Computed values

When a (010)-oriented monoclinic Au3InSbBi surface in P21/m, no. 11 (4.1-Å-thick slab) is calculated with r²SCAN, the vacuum work function is 4.4 eV.
We ran HSE06 on a (110)-oriented tetragonal Mg5PdCu4 surface in P4/mmm, no. 123 (8.8-Å-thick slab) (remark: doubtful: it includes the strain energy of another functional's geometry) and found that its surface energy γ is 1.0 J/m^2.
When monoclinic YGa4ScN6 in C2/m, no. 12 is calculated with AM05 (remark: doubtful: it includes the strain energy of another functional's geometry), the alloy formation enthalpy from the C2/m parent compounds Y5ScN6 and Ga5ScN6 is 58.55 meV atom⁻¹.
We ran PBEsol on rhombohedral Fe3Ga2 in R-3m, no. 166 and found that its density of electronic states g(E) within roughly 0.2 eV on either side of the Fermi level is 0.624 states/eV per atom, its spin polarisation near the Fermi level is -33.19 % and its maximum site-projected spin moment is 2.258 Bohr magnetons.
We ran PBEsol on the (100) surface of Pu2Pd2In in P4/mbm (3.7 Å film) (remark: not the ground state) and found that its density of electronic states g(E) within roughly 0.2 eV on either side of the Fermi level is 4.372 states/eV per atom, its spin polarisation near the Fermi level is 86.49 % and its maximum site-projected spin moment is 5.075 Bohr magnetons.
We ran r2SCAN+rVV10 on the neutral gallium vacancy in orthorhombic BaGa2Si2 in Cmcm, no. 63 (supercell of 30 atoms) and found that its density of electronic states g(E) within roughly 0.4 eV on either side of the Fermi level is 0.236 states/eV per atom.
We ran r²SCAN on Na3Ba3PBi2 in P-62m and found that its average electron effective mass is 0.19 m_0.
When the (110) surface of Mg4La2AuAg in Amm2 (9.9 Å film) is calculated with r²SCAN, the surface energy γ is 1.1 J/m^2.